## Ba2P (space group Fd-3m), (001) surface, 13.1 Å film
LDA results
work function: 2.46 eV

## (100) InNbTa surface (space group I4mm, tetragonal), 3.5 Å film
r2SCAN+rVV10+SOC results
work function: 3.63 eV

## V2Mn3CoSi2 (space group R3m), (11-20) surface, 9.9 Å film
r²SCAN results
remark: doubtful
work function: 4.79 eV

## (10-10) Al3MnY3Ge2 surface (space group P-62m, hexagonal), 6.0 Å film
GGA-PBEsol results
remark: not the ground state
work function: 3.34 eV

## (110) AgAuZrHf surface (space group P4mm, tetragonal), 9.8 Å film
r2SCAN+SOC results
work function: 4.28 eV

## (001) GaAuNi2 surface (space group Pmma, orthorhombic), 12.3 Å film
GGA-PBEsol results
work function: 4.96 eV

## (100) AuTaHf surface (space group P4/nmm, tetragonal), 5.1 Å film
mBEEF results
work function: 3.82 eV

## (100) IrCaB surface (space group C2/m, monoclinic), 7.0 Å film
r²SCAN results
work function: 3.99 eV

## (100) Zn2Ag2La surface (space group I4/mmm, tetragonal), 8.5 Å film
v2-sregTM results
work function: 3.60 eV

## (110) Pd3Pt5 surface (space group P4/mmm, tetragonal), 9.8 Å film
r²SCAN results
work function: 5.43 eV

## La5Ag4Al (space group P4/mmm), (110) surface, 10.6 Å film
HISS results
work function: 2.88 eV

## (110) SnZnRhIr surface (space group F-43m, cubic), 6.6 Å film
GGA-PBEsol results
work function: 4.89 eV

## (110) W2TaTi surface (space group F-43m, cubic), 4.5 Å film
GGA-PBEsol results
work function: 4.56 eV

## La3NiSn (space group P63/mmc), (10-10) surface, 12.8 Å film
GGA-PBEsol results
work function: 3.09 eV

## (100) Rh4Ir5 surface (space group I4/mmm, tetragonal), 12.1 Å film
HSE results
work function: 4.51 eV

## (110) Ni4Ti surface (space group I4/m, tetragonal), 4.0 Å film
r2SCAN+rVV10 results
work function: 4.62 eV

## (001) Zr2HfCN2 surface (space group I4/mmm, tetragonal), 13.8 Å film
MS0 results
remark: doubtful
work function: 2.02 eV

## MoTe2, vanadium substituting for Mo in a sheet, 1 in 12
rev-vdW-DF2 results
work function: 5.01 eV

## (11-20) Al3Ag4 surface (space group R3m, rhombohedral), 4.4 Å film
HSE results
work function: 4.36 eV

## (100) SnRh8 surface (space group I4/mmm, tetragonal), 8.1 Å film
optPBE-vdW results
work function: 4.66 eV

## (11-20) GaAuCr4C2 surface (space group P-6m2, hexagonal), 4.3 Å film
GGA-PBEsol results
work function: 4.40 eV

## (110) AlCu2Pt surface (space group F-43m, cubic), 4.2 Å film
SOGGA results
work function: 4.75 eV

## (001) NiCoFe surface (space group Pnma, orthorhombic), 14.9 Å film
HSE results
work function: 3.95 eV

## Au4Cu (space group I4/m), (100) surface, 9.6 Å film
HSE results
work function: 4.86 eV